First-principles data

When N_O-Nb_Zr in baddeleyite (ZrO2) (charge -1, spin 1/2, on the O site with 4 Zr at a mean 2.21 Å, about C1 symmetry, nucleus: Zr with 6 O at 2.07 to 2.31 Å and 1 N at 2.19 Å, 3.34 Å from the atom with the most spin) is calculated with r²SCAN on HSE06 geometries (remark: not checked against measurements), the CQ(⁹¹Zr) is 30.8 MHz.
When a self-supporting film (orientation (100), thickness 0.56 nm) of PdSi (space group Pnma, #62) (8-atomic-layer slab, both surfaces Si-terminated, unrelaxed spacing of 0.97 Å to the subsurface Pd layer, T = 300 K, transport along [001]) is calculated with RPBE on rescaled r²SCAN geometries (remark: not checked against measurements), the width-normalised Sharvin conductance GSh/W is 3.21 G₀/nm, the ballistic conductance normalised to cross-sectional area is 0.440 ×10¹⁵ S/m², the per-area ballistic conductance ratio (G/A)/(G/A)_bulk is 0.995 and the (σ/τ)/(σ/τ)_bulk at equal constant τ is 0.458.
We ran ωB97X-D3(BJ) on the gas-phase reaction MoH2Cp2 + cyclo[CH2SiH2CH2SiH2] → MoH(CH2SiH2CH2SiH3)Cp2 (second reactant: a molecular model of a carbosilane ring of two Si; surface modeled: a low-k organosilicate) and found that its singlet TS entropy relative to isolated reactants (T = 298 K, p = 1 bar) is -163.3 J/(mol K) and its ZPE correction to the singlet barrier height measured from the isolated reactants is -2.2 kJ/mol.
When Mg_Hf-Nb_Hf in monoclinic HfO2 (space group P21/c, #14) (charge 0, spin 1/2, about C1 symmetry, nucleus: O with 3 Hf at 2.03 to 2.16 Å, 2.88 Å from the atom with the most spin) is calculated with HSE (remark: this charge is never the stable one), the local p-channel spin population (PAW-sphere projection) is 0.025 electrons.
We ran r²SCAN on La_Ta in Ta2AlC (space group P63/mmc, #194) (remark: not checked against measurements) and found that its solution energy of La relative to bulk La and bulk Ta is 3.30 eV.
When TiAl (space group P4/mmm, #123) (CuAu-type (L1_0), uniaxial-stress compression along [110]) is calculated with GGA-PBEsol (remark: past the first instability in r2SCAN), the σ_true (compression positive) at compressive strain ε = 14% is 35.3 GPa, the σ_true (compression positive) at compressive strain ε = 16% is 44.7 GPa, the σ_true (compression positive) at compressive strain ε = 18% is 55.7 GPa, the σ_true (compression positive) at compressive strain ε = 20% is 67.3 GPa, the σ_true (compression positive) at compressive strain ε = 22% is 81.0 GPa and the σ_true (compression positive) at compressive strain ε = 24% is 96.7 GPa.
We ran GGA-PBEsol on the band of the Ge-H stretch of GeH bonded to three Si (one mode per cell) at the reacting site after the step O-H* + HfCl4 → O-HfCl3* + HCl on Si0.5Ge0.5(100) bearing OH at the Si end and H at the Ge end of each dimer, zigzagging along the dimer row (A_cell = 1.2 nm²) (remark: not checked against measurements; one random arrangement of the alloy; the product may have lower forms) and found that its IR band intensity per simulation cell (electric field along the surface normal) is 11 km/mol.
We ran r²SCAN+rVV10 on the reaction N2H4(g) → NH2* + NH2* (dissociative adsorption; NH2 goes to the Ga atom and NH2 to the N atom) at two bonded surface atoms (bare Ga and bare N) on bare GaN(10-10) surface (lateral cell area of 1.32 nm²) (remark: its electronic state is in doubt) and found that its Bader partial charge of the reacting gallium atom at the transition state is 1.81 e.